cobalt diffusion along the (11-23)[1-100] symmetric tilt grain boundary in hexagonal close-packed ruthenium / RPBE (remark: the same calculation in r2SCAN missed its lab check) / Co–V pair migration energy along [1-100] (Ru sites) 1.07 eV / Co–V pair migration energy along [11-2-2] (Ru sites) 1.07 eV / E_m of the Co interstitial/interstitialcy along [1-100] 0.54 eV